Computed values

SiO2 on 4H-SiC(1-100), Si atom (bonded to 1 F at 1.59 Å and 3 C at 1.86 to 1.87 Å; bonded to the added F; 0.3 Å into the 4H-SiC from the interface) at a Si dangling bond (backed by three C) with added F (charge 0; 0.5 Å into the amorphous SiO2 from the interface) in a stack
functional: HSE06 ΔSCF
remark: atoms' shifts narrowly missed their lab check; one small model of the interface; the frozen core made Si's shifts 12% too large in test molecules
Si 2p binding energy shift with respect to the same atom without the defect: 0.90 eV

acac/Mo(110), 1.12 nm² cell, acac: acetylacetonate
functional: rev-vdW-DF2
work function at a coverage of 3.6 per nm²: 3.20 eV
average QTAIM (Bader) charge per adsorbate at 3.6 nm⁻²: -1.63 e